DFT results

| compound | system | method | remark | result |
|---|---|---|---|---|
| α-cristobalite SiO2(101) with 4.9 single silanols per nm² | band of the umbrella of CH3 bonded to Si (3 modes per cell) at the reacting site before the step O-SiMe3* + SiH(NMe2)3 → O-SiH(NMe2)2* + SiMe3(NMe2) (earlier: SiMe3(NMe2) binds at O-H and loses NMe2 as HNMe2), 1.6 nm² cell | r2SCAN+rVV10 | such values missed their lab check in r2SCAN+rVV10 | harmonic vibrational frequency of the band's lowest mode 1268 cm⁻¹; ω_harm (highest mode of the band) 1279 cm⁻¹ |
| (2×1) Si(001) with H termination everywhere else | band of the antisymmetric Ge-H stretch of GeH3 bonded to Ge (mixed with the antisymmetric Ge-H stretch of GeH3 bonded to Si; 2 modes per cell) at the reacting site after the step Ge2H6(g) → GeH3* + GeH3* (at the two atoms of one dimer (bare Si and bare Ge)), cell area 2.4 nm² | r2SCAN+rVV10 | the product may have lower forms | harmonic vibrational frequency of the band's lowest mode 2141 cm⁻¹; ω_harm (highest mode of the band) 2145 cm⁻¹ |
| OH-terminated α-Al2O3(0001) with 15.3 bridging OH nm⁻² | band of the antisymmetric C-H stretch of CH3 bonded to O (4 modes per cell) at the reacting site after the step O-H* + SiPh(OMe)3 → O-SiPh(OMe)2* + MeOH, cell area 1.4 nm² | r2SCAN+rVV10 | such values missed their lab check in r2SCAN+rVV10; the product may have lower forms | harmonic vibrational frequency of the band's lowest mode 3062 cm⁻¹; ω_harm (highest mode of the band) 3093 cm⁻¹; ν̃_harm (E ⊥ surface) 3080 cm⁻¹; infrared absorption wavenumber (harmonic approx., in-plane field) 3072 cm⁻¹ |